Calculated properties

## Ge2SeTe (P2_1/m)
rev-vdW-DF2 results
lattice parameter a: 4.214 Å
cell parameter along the b axis: 4.100 Å
lattice parameter c: 11.72 Å
mass per unit volume: 5.771 g/cm³
average distance from each atom to its closest neighbor: 2.748 Å
conventional unit-cell parameter β: 91.17 degrees